Calculated properties

Al8P3As2Sb3 (Pm); GGA-PBEsol; ΔE_f -0.31 eV atom⁻¹